r2SCAN gives Pd2CuAu2 in C2/m a resistivity × MFP, worst axis of 14.5 ×10⁻¹⁶ Ω m².
r2SCAN gives MnRu2 in C2/m, no. 12 a resistivity × MFP, worst axis of 19.7 ×10⁻¹⁶ Ω m².
r2SCAN gives CaMg4Ag in Pmma a resistivity × MFP, worst axis of 24.5 ×10⁻¹⁶ Ω m².
r²SCAN+rVV10 predicts that La3PTe2 in C2/m, no. 12 has a resistivity × MFP, worst axis of 33.4 ×10⁻¹⁶ Ω m².
r2SCAN gives Ta3V3Ir2 in Pmm2, no. 25 a resistivity × MFP, worst axis of 16.4 ×10⁻¹⁶ Ω m².
r2SCAN predicts that Mg16AgAl12 in R3m, no. 160 has a resistivity × MFP, worst axis of 20.5 ×10⁻¹⁶ Ω m².
r2SCAN predicts that Sr2Pt3 in Cmce, no. 64 has a resistivity × MFP, worst axis of 53.3 ×10⁻¹⁶ Ω m².
r2SCAN gives Mg3Cu2Zn7 in R-3m a resistivity × MFP, worst axis of 18.8 ×10⁻¹⁶ Ω m².
r2SCAN gives TaV6Ru5 in Immm, no. 71 a resistivity × MFP, worst axis of 11.1 ×10⁻¹⁶ Ω m² and a charge-current spin polarization P_j of 14 %.
r2SCAN predicts that La2Ir3AuSi4 in P-4m2, no. 115 has a resistivity × MFP, worst axis of 59.2 ×10⁻¹⁶ Ω m².
r2SCAN gives Sr2Ir2Ga3 in C2/m, no. 12 a resistivity × MFP, worst axis of 37.0 ×10⁻¹⁶ Ω m².
r2SCAN predicts that MgGa3Sn in Pmmn has a resistivity × MFP, worst axis of 11.9 ×10⁻¹⁶ Ω m².
r2SCAN gives ScMg2Ir2 in Cmmm, no. 65 a resistivity × MFP, worst axis of 19.9 ×10⁻¹⁶ Ω m².
r2SCAN gives Y3Ni7Rh2 in R-3m, no. 166 a resistivity × MFP, worst axis of 17.1 ×10⁻¹⁶ Ω m² and a charge-current spin polarization P_j of 15 %.
r2SCAN predicts that SrNiGeN in P4/nmm, no. 129 has a resistivity × MFP, worst axis of 38.8 ×10⁻¹⁶ Ω m².
r2SCAN gives Sr3Ag2Au in Cmmm, no. 65 a resistivity × MFP, worst axis of 12.7 ×10⁻¹⁶ Ω m².
r2SCAN predicts that Y2Cu3Zn in Cm, no. 8 has a resistivity × MFP, worst axis of 20.1 ×10⁻¹⁶ Ω m².
r2SCAN predicts that MgIr3 in Imm2, no. 44 has a resistivity × MFP, worst axis of 20.3 ×10⁻¹⁶ Ω m².
r²SCAN+rVV10 gives K4NaPa3Se8 in R-3m, no. 166 a resistivity × MFP, worst axis of 765 ×10⁻¹⁶ Ω m² and a charge-current spin polarization P_j of 100 %.
r2SCAN predicts that Mg5Zn3 in P63/mcm has a resistivity × MFP, worst axis of 19.3 ×10⁻¹⁶ Ω m².
r2SCAN predicts that ZrRuAl in Cmcm, no. 63 has a resistivity × MFP, worst axis of 18.3 ×10⁻¹⁶ Ω m².
r2SCAN gives Pd5PbSi in P4/mmm, no. 123 a resistivity × MFP, worst axis of 36.4 ×10⁻¹⁶ Ω m².
r2SCAN predicts that CrNi6Rh in P-6m2, no. 187 has a resistivity × MFP, worst axis of 12.2 ×10⁻¹⁶ Ω m² and a charge-current spin polarization P_j of 9 %.
r2SCAN gives Pt2PdSn in P4/mmm, no. 123 a resistivity × MFP, worst axis of 55.0 ×10⁻¹⁶ Ω m².
r2SCAN predicts that Mo3Cr3Si2 in R32 has a resistivity × MFP, worst axis of 10.6 ×10⁻¹⁶ Ω m² and a charge-current spin polarization P_j of 2 %.
r2SCAN predicts that Y6RhAg5 in Cmmm, no. 65 has a resistivity × MFP, worst axis of 17.9 ×10⁻¹⁶ Ω m².
r2SCAN predicts that Ba2PdZn3 in Fmmm, no. 69 has a resistivity × MFP, worst axis of 21.8 ×10⁻¹⁶ Ω m².
r2SCAN gives MgTi2Pt2CuZn2 in P-4m2, no. 115 a resistivity × MFP, worst axis of 19.6 ×10⁻¹⁶ Ω m².
r2SCAN predicts that Ta4Nb3Pd in P4/mmm, no. 123 has a resistivity × MFP, worst axis of 14.1 ×10⁻¹⁶ Ω m².
r2SCAN predicts that Y2FeIrAl4 in Amm2, no. 38 has a resistivity × MFP, worst axis of 38.5 ×10⁻¹⁶ Ω m².
r2SCAN predicts that Ho2Co3Ga9 in Cmcm has a resistivity × MFP, worst axis of 39.8 ×10⁻¹⁶ Ω m².
r²SCAN+rVV10 predicts that La8Sb4AsSe3 in R-3m has a resistivity × MFP, worst axis of 25.5 ×10⁻¹⁶ Ω m².